Simulation summary

rhombohedral Pb6CdSTe6 [R3m, no. 160] by LDA → electron effective mass 0.14 m_e
monoclinic Be2Zn2Te3Se [Pm, no. 6] by r2SCAN → electron effective mass 0.36 m_e
monoclinic Mg3GeC2N6 [C2/m, no. 12] by HLE17 → electron effective mass 0.73 m_e
orthorhombic LaSbO4 [Cmmm, no. 65] by LDA → electron effective mass 0.38 m_e